Computed values

Q: What does DFT-r2SCAN give for cubic Y<sub>4</sub>MgRh (space group F-43m)?
A: The logarithmic volume derivative of the magnetic moment is 10.6 and the bulk modulus −V(∂P/∂V) is 54.1 GPa.

Task: estimate the DFT-r2SCAN result for tetragonal Sc<sub>2</sub>FeAl<sub>8</sub> (space group P4/mmm).
Answer: logarithmic volume derivative of the magnetic moment 2.38 and bulk modulus −V(∂P/∂V) 96.2 GPa

Q: What does DFT-r2SCAN give for orthorhombic WFe<sub>6</sub>Al<sub>5</sub> (space group Cmmm)?
A: The logarithmic volume derivative of the magnetic moment is 6.01 and the bulk modulus −V(∂P/∂V) is 120 GPa.

Q: What does DFT-r2SCAN give for tetragonal Sc<sub>2</sub>CoGaSe (space group P4/nmm)?
A: The logarithmic volume derivative of the magnetic moment is 3.13 and the bulk modulus −V(∂P/∂V) is 87.5 GPa.